gamma′-Fe2Ni2N by MACE-MPA-0 (machine-learned potential) -> bulk modulus K 146 GPa
ordered Hf0.25Ti0.75N (space group C2/m), ε_biax = +1.2% in the (100) plane by GGA-PBEsol -> a-axis length 9.966 Å, cell length b 3.076 Å, c lattice constant 10.63 Å, density ρ 7.826 g/cm3, average nearest-neighbor distance 2.107 Å, minimum first-shell coordination distance d_min of Hf 2.168 Å
CdZnSSe (space group P3m1), -0.8% uniaxial strain along [0001] by GGA-PBEsol -> lowest optical-branch frequency at the BZ center (negative for an imaginary mode) 42.53 cm-1
EuAg2Ga (space group Pnma) by PBE+U -> formation energy from the elements -0.31 eV/atom